Calculated properties

1. Si dangling bond with three Si back-bonds near the SiO2/Si0.75Ge0.25(001) interface, the Si0.75Ge0.25 strained to Si, 0.8 Å into the Si0.75Ge0.25 from interface 2, total charge 0, reaction: Si• + H2 → Si-H + H: RPBE + transition-state theory with a kT/h prefactor (remark: one path at one site in one model; the released atom ends up bonded, not free; an end point may not be fully relaxed; the same calculation in HSE06 missed its lab check) log10 of the zero-point-corrected forward rate per second (at 125 °C) 0.9, log10 of the zero-point-corrected forward rate per second (at 400 °C) 6.0
2. Si dangling bond with three Si back-bonds in the near-interface region of Si(001) covered by HfO2, 0.6 Å into the Si from interface 1, the upper (001) face of Si against HfO2, total charge 0, reaction: Si• + H2 → Si-H + H: RPBE + transition-state theory with a kT/h prefactor (remark: one path at one site in one model; the released atom ends up bonded, not free; the same calculation in HSE06 missed its lab check) log10 of the zero-point-corrected forward rate per second (at 125 °C) 1.9, log10 of the zero-point-corrected forward rate per second (at 400 °C) 6.6, log10 of the zero-point-corrected reverse rate per second (at 125 °C) 5.1, log10 of the zero-point-corrected reverse rate per second (at 400 °C) 8.5
3. regular network In-O bond near the interface of a-In3GaZn2O8 with an a-HfO2 overlayer, 2.3 Å into the amorphous In3GaZn2O8 from interface 1, total charge 0, reaction: In-O + H2 → In-H + H-O: HISS + transition-state theory with a kT/h prefactor (remark: one path at one site in one model; the bonds that change differ from those named; not checked against measurements) log10 of the zero-point-corrected forward rate per second (at 125 °C) -1.0, log10 of the zero-point-corrected forward rate per second (at 400 °C) 4.9, log10 of the zero-point-corrected reverse rate per second (at 125 °C) 9.2, log10 of the zero-point-corrected reverse rate per second (at 400 °C) 11.0
4. a Ge dangling bond (backed by two Si and one Ge) near the interface of SiO2 on relaxed Si0.25Ge0.75(001), 0.9 Å into the Si0.25Ge0.75 from interface 1, total charge 0, reaction: Ge-H → bare Ge + H in a nearby bond: HISS + transition-state theory with a kT/h prefactor (remark: one path at one site in one model; the same calculation in HSE06 missed its lab check) log10 of the zero-point-corrected forward rate per second (at 125 °C) -18.1, log10 of the zero-point-corrected forward rate per second (at 400 °C) -5.2
5. O vacancy in the vicinity of the a-InGaZnO4/a-HfO2 interface, 2.0 Å into the amorphous InGaZnO4 from interface 2, total charge +2, reaction: H in the O vacancy + H on a nearby anion → the vacancy + H2: r²SCAN + transition-state theory with a kT/h prefactor (remark: one path at one site in one model; an end point may not be fully relaxed; a higher saddle may be missing; the path dips below its start; not checked against measurements) log10 of the zero-point-corrected forward rate per second (at 125 °C) -3.5, log10 of the zero-point-corrected forward rate per second (at 400 °C) 3.5
6. DB_Si (Ge2Si back-bond configuration) near the Si0.75Ge0.25(001)/SiO2/HfO2 interface (Si0.75Ge0.25 at the in-plane lattice constant of Si), 0.6 Å into the Si0.75Ge0.25 from interface 4, the lower (001) face of Si0.75Ge0.25 against SiO2, total charge 0, reaction: Si• + H2O → Si-OH + H: r²SCAN + transition-state theory with a kT/h prefactor (remark: one path at one site in one model; the released atom ends up bonded, not free; may include a change elsewhere in the stack; not checked against measurements) log10 of the zero-point-corrected forward rate per second (at 125 °C) 1.5, log10 of the zero-point-corrected forward rate per second (at 400 °C) 6.4, log10 of the zero-point-corrected reverse rate per second (at 125 °C) -1.2, log10 of the zero-point-corrected reverse rate per second (at 400 °C) 4.8
7. regular network In-O bond near the interface of a-In3GaZn2O8 with an a-Al2O3 overlayer, 1.7 Å into the amorphous In3GaZn2O8 from interface 1, total charge 0, reaction: In-O + H2 → In-H + H-O: RPBE + transition-state theory with a kT/h prefactor (remark: one path at one site in one model; may include a change elsewhere in the stack; no saddle lies above both ends; not checked against measurements) log10 of the zero-point-corrected forward rate per second (at 125 °C) 6.2, log10 of the zero-point-corrected forward rate per second (at 400 °C) 9.1
8. regular near-interface Si–Si bond in SiO2/Si0.5Ge0.5(001) (Si0.5Ge0.5 pseudomorphic to Si), 1.6 Å into the Si0.5Ge0.5 from interface 1, total charge +1, reaction: Si-H-Si → Si-Si + H on a nearby anion: HISS + transition-state theory with a kT/h prefactor (remark: one path at one site in one model; not checked against measurements) log10 of the zero-point-corrected forward rate per second (at 125 °C) -8.4, log10 of the zero-point-corrected forward rate per second (at 400 °C) 0.5
9. a regular Si-N bond near the interface of Si2N2O on Si(001), 2.2 Å into the amorphous Si2N2O from interface 1, total charge 0, reaction: Si-N + HF → Si-F + H-N: r²SCAN + transition-state theory with a kT/h prefactor (remark: one path at one site in one model; the bonds that change differ from those named; may include a change elsewhere in the stack; more than one step, with one saddle converged; not checked against measurements) log10 of the zero-point-corrected forward rate per second (at 125 °C) 6.4, log10 of the zero-point-corrected forward rate per second (at 400 °C) 9.3, log10 of the zero-point-corrected reverse rate per second (at 125 °C) -16.8, log10 of the zero-point-corrected reverse rate per second (at 400 °C) -4.4
10. Si dangling bond with three Si back-bonds in the near-interface region of Si(001) covered by SiO2, 0.7 Å into the Si from interface 2, total charge 0, reaction: Si• + H2 → Si-H + H: LC-ωPBE + transition-state theory with a kT/h prefactor (remark: one path at one site in one model; the released atom ends up bonded, not free; an end point may not be fully relaxed; more than one step, with one saddle converged; the same calculation in HSE06 missed its lab check) log10 of the zero-point-corrected forward rate per second (at 125 °C) 0.4, log10 of the zero-point-corrected forward rate per second (at 400 °C) 5.7
11. regular Hf-O bond near the interface of monoclinic HfO2(001) on amorphous SiO2, 0.3 Å into the monoclinic HfO2 from interface 1, total charge 0, reaction: Hf-O + H2 → Hf-H + H-O: r²SCAN + transition-state theory with a kT/h prefactor (remark: one path at one site in one model; not checked against measurements) log10 of the zero-point-corrected forward rate per second (at 125 °C) -9.0, log10 of the zero-point-corrected forward rate per second (at 400 °C) 0.2, log10 of the zero-point-corrected reverse rate per second (at 125 °C) 7.8, log10 of the zero-point-corrected reverse rate per second (at 400 °C) 10.1
12. missing O atom near the interface of amorphous SiO2 with amorphous InGaZnO4, atomistic model 2, 5.4 Å into the amorphous SiO2 from interface 1, total charge 0, reaction: Si-Si + H2 → Si-H + H-Si: r²SCAN+rVV10 + transition-state theory with a kT/h prefactor (remark: one path at one site in one model; may include a change elsewhere in the stack; not checked against measurements) log10 of the zero-point-corrected forward rate per second (at 125 °C) -14.2, log10 of the zero-point-corrected forward rate per second (at 400 °C) -2.9, log10 of the zero-point-corrected reverse rate per second (at 125 °C) -18.0, log10 of the zero-point-corrected reverse rate per second (at 400 °C) -5.1
13. O vacancy in the vicinity of the a-Al2O3/a-HfO2 interface, 0.9 Å into the amorphous Al2O3 from interface 1, total charge +1, reaction: H in the O vacancy → the vacancy + H on a nearby anion: r²SCAN + transition-state theory with a kT/h prefactor (remark: one path at one site in one model; not checked against measurements) log10 of the zero-point-corrected forward rate per second (at 125 °C) -25.5, log10 of the zero-point-corrected forward rate per second (at 400 °C) -9.6
14. near-interfacial V_O in a stack of nitrided SiO2 on the polar basal planes of 4H-SiC, 0.4 Å into the amorphous SiO2 from interface 1, the Si face, (0001), of 4H-SiC against nitrided SiO2, total charge 0, reaction: Si-Si + H2 → Si-H + H-Si: r²SCAN+rVV10 + transition-state theory with a kT/h prefactor (remark: one path at one site in one model; may include a change elsewhere in the stack; not checked against measurements) log10 of the zero-point-corrected forward rate per second (at 125 °C) -10.7, log10 of the zero-point-corrected forward rate per second (at 400 °C) -0.8, log10 of the zero-point-corrected reverse rate per second (at 125 °C) -13.2, log10 of the zero-point-corrected reverse rate per second (at 400 °C) -2.3
15. O vacancy in the vicinity of the a-InGa3Zn2O8/a-Al2O3 interface, 0.8 Å into the amorphous InGa3Zn2O8 from interface 2, total charge +2, reaction: H in the O vacancy + H on a nearby anion → the vacancy + H2: r²SCAN + transition-state theory with a kT/h prefactor (remark: one path at one site in one model; the reactants have a lower arrangement; not checked against measurements) log10 of the zero-point-corrected forward rate per second (at 125 °C) 6.7, log10 of the zero-point-corrected forward rate per second (at 400 °C) 9.5
16. a Si dangling bond (backed by two N and one O) near the interface of Si4O5N2 on Si(001), 1.9 Å into the amorphous Si4O5N2 from interface 1, total charge 0, reaction: Si-H + H2O → Si-OH + H2: r²SCAN+rVV10 + transition-state theory with a kT/h prefactor (remark: one path at one site in one model; not checked against measurements) log10 of the zero-point-corrected forward rate per second (at 125 °C) -8.1, log10 of the zero-point-corrected forward rate per second (at 400 °C) 0.7, log10 of the zero-point-corrected reverse rate per second (at 125 °C) -18.8, log10 of the zero-point-corrected reverse rate per second (at 400 °C) -5.6
17. Ga dangling bond with two As and one O back-bond near the Al2O3/cation-terminated In0.5Ga0.5As(001) interface, 0.5 Å into the In0.5Ga0.5As from interface 1, the upper cation-terminated (001) face of In0.5Ga0.5As against Al2O3, total charge 0, reaction: Ga-H → bare Ga + H in a nearby bond: HSE06 + transition-state theory with a kT/h prefactor (remark: one path at one site in one model; the bonds that change differ from those named; not checked against measurements) log10 of the zero-point-corrected forward rate per second (at 125 °C) -8.8, log10 of the zero-point-corrected forward rate per second (at 400 °C) 0.3
18. regular Ge-Ge bond site in the near-interface region of Ge(001) with a nitrided GeO2 dielectric, 1.1 Å into the Ge from interface 2, total charge 0, reaction: among the atoms of Ge-Ge + H2O, a step that breaks Ge-Ge and O-H and forms Ge-H and Ge-H: r²SCAN + transition-state theory with a kT/h prefactor (remark: one path at one site in one model; a more direct path may be much lower; not checked against measurements) log10 of the zero-point-corrected forward rate per second (at 125 °C) -11.3, log10 of the zero-point-corrected forward rate per second (at 400 °C) -1.2, log10 of the zero-point-corrected reverse rate per second (at 125 °C) -1.3, log10 of the zero-point-corrected reverse rate per second (at 400 °C) 4.8
19. regular Si-Ge bond near the interface of SiO2 on Ge(001), 0.2 Å into the amorphous SiO2 from interface 2, total charge 0, reaction: Si-Ge + H2 → Si-H + H-Ge: HSE06 + transition-state theory with a kT/h prefactor (remark: one path at one site in one model; the reactants have a lower arrangement; not checked against measurements) log10 of the zero-point-corrected forward rate per second (at 125 °C) -14.3, log10 of the zero-point-corrected forward rate per second (at 400 °C) -3.0
20. a regular In-O bond near the interface of amorphous HfO2 on amorphous In2O3, 0.5 Å into the amorphous In2O3 from interface 1, total charge 0, reaction: among the atoms of In-O + H2, a step that breaks In-O, In-O, In-O, In-O, In-O, In-O and H-H and forms In-O, In-O, In-O, In-H, In-H, In-O, In-O, In-O and O-H: r²SCAN+rVV10 + transition-state theory with a kT/h prefactor (remark: one path at one site in one model; a more direct path may be much lower; not checked against measurements) log10 of the zero-point-corrected forward rate per second (at 125 °C) 2.7, log10 of the zero-point-corrected forward rate per second (at 400 °C) 7.1, log10 of the zero-point-corrected reverse rate per second (at 125 °C) -5.1, log10 of the zero-point-corrected reverse rate per second (at 400 °C) 2.5
21. Si₂Ge≡Si• centre near the HfO2/SiO2/Si0.5Ge0.5(001) interface, Si0.5Ge0.5 pseudomorphically strained to Si, 0.5 Å into the Si0.5Ge0.5 from interface 1, the upper (001) face of Si0.5Ge0.5 against SiO2, total charge 0, reaction: Si• + H2 → Si-H + H: r²SCAN + transition-state theory with a kT/h prefactor (remark: one path at one site in one model; the bonds that change differ from those named; the released atom ends up bonded, not free; the same calculation in HSE06 missed its lab check) log10 of the zero-point-corrected forward rate per second (at 125 °C) -3.6, log10 of the zero-point-corrected forward rate per second (at 400 °C) 3.4, log10 of the zero-point-corrected reverse rate per second (at 125 °C) -0.8, log10 of the zero-point-corrected reverse rate per second (at 400 °C) 5.1
22. a Si dangling bond (backed by two Si and one O) near the interface of HfSiO4 on Si(001), 0.6 Å into the Si from interface 2, the lower (001) face of Si against HfSiO4, total charge 0, reaction: Si-H → bare Si + H in a nearby bond: HSE06 + transition-state theory with a kT/h prefactor (remark: one path at one site in one model; this method missed its lab check) log10 of the zero-point-corrected forward rate per second (at 125 °C) -21.1, log10 of the zero-point-corrected forward rate per second (at 400 °C) -7.0
23. O vacancy in the vicinity of the a-InGaZnO4/a-Al2O3 interface, 6.4 Å into the amorphous InGaZnO4 from interface 1, total charge 0, reaction: the O vacancy + H2 → 2 H on its cations: RPBE + transition-state theory with a kT/h prefactor (remark: one path at one site in one model; an end point may not be fully relaxed; more than one step, with one saddle converged; not checked against measurements) log10 of the zero-point-corrected forward rate per second (at 125 °C) -4.9, log10 of the zero-point-corrected forward rate per second (at 400 °C) 2.6
24. unsaturated bond on a Si atom bonded to three C atoms, close to the interface of Al2O3 on 4H-SiC(0001), 0.8 Å into the 4H-SiC from interface 1, the Si face, (0001), of 4H-SiC against Al2O3, total charge 0, reaction: Si-H → bare Si + H in a nearby bond: r²SCAN + transition-state theory with a kT/h prefactor (remark: one path at one site in one model; the bonds that change differ from those named; the same calculation in HSE06 missed its lab check) log10 of the zero-point-corrected forward rate per second (at 125 °C) -41.1, log10 of the zero-point-corrected forward rate per second (at 400 °C) -18.8, log10 of the zero-point-corrected reverse rate per second (at 125 °C) 8.1, log10 of the zero-point-corrected reverse rate per second (at 400 °C) 10.3
25. O vacancy near the a-Al2O3/c-In2O3(001) (bixbyite) interface, 7.2 Å into the bixbyite In2O3 from interface 2, total charge +1, reaction: H in the O vacancy → the vacancy + H on a nearby anion: HSE06 + transition-state theory with a kT/h prefactor (remark: one path at one site in one model; may include a change elsewhere in the stack; not checked against measurements) log10 of the zero-point-corrected forward rate per second (at 125 °C) -5.6, log10 of the zero-point-corrected forward rate per second (at 400 °C) 2.2, log10 of the zero-point-corrected reverse rate per second (at 125 °C) 5.7, log10 of the zero-point-corrected reverse rate per second (at 400 °C) 8.9
26. an N dangling bond (backed by three Ga) near the interface of Si3N4 on the polar faces of Al0.25Ga0.75N, 0.9 Å into the Al0.25Ga0.75N from interface 2, the N face, (000-1), of Al0.25Ga0.75N against Si3N4, total charge 0, reaction: N-H + H′2 → N-H′ + HH′: RPBE + transition-state theory with a kT/h prefactor (remark: one path at one site in one model; an end point may not be fully relaxed; more than one step, with one saddle converged; not checked against measurements) log10 of the zero-point-corrected forward rate per second (at 125 °C) 3.0, log10 of the zero-point-corrected forward rate per second (at 400 °C) 7.3
27. an O vacancy near the interface of amorphous Al2O3 on amorphous InGaZn4O7, 1.4 Å into the amorphous InGaZn4O7 from interface 2, total charge +1, reaction: H in the O vacancy → the vacancy + H on a nearby anion: HSE06 + transition-state theory with a kT/h prefactor (remark: one path at one site in one model; not checked against measurements) log10 of the zero-point-corrected forward rate per second (at 125 °C) -8.3, log10 of the zero-point-corrected forward rate per second (at 400 °C) 0.6
28. O vacancy in the vicinity of the a-SiO2/a-ZrO2 interface, 0.8 Å into the amorphous SiO2 from interface 1, total charge +1, reaction: H in the O vacancy → the vacancy + H on a nearby anion: HSE06 + transition-state theory with a kT/h prefactor (remark: one path at one site in one model; not checked against measurements) log10 of the zero-point-corrected forward rate per second (at 125 °C) 0.6, log10 of the zero-point-corrected forward rate per second (at 400 °C) 5.8, log10 of the zero-point-corrected reverse rate per second (at 125 °C) -6.8, log10 of the zero-point-corrected reverse rate per second (at 400 °C) 1.5
29. an O vacancy near the interface of SiO2 on the polar faces of GaN, 3.0 Å into the amorphous SiO2 from interface 1, the Ga face, (0001), of GaN against SiO2, total charge 0, reaction: Si-Si + H2 → Si-H + H-Si: r²SCAN + transition-state theory with a kT/h prefactor (remark: one path at one site in one model; may include a change elsewhere in the stack; not checked against measurements) log10 of the zero-point-corrected forward rate per second (at 125 °C) -19.8, log10 of the zero-point-corrected forward rate per second (at 400 °C) -6.2, log10 of the zero-point-corrected reverse rate per second (at 125 °C) -19.0, log10 of the zero-point-corrected reverse rate per second (at 400 °C) -5.7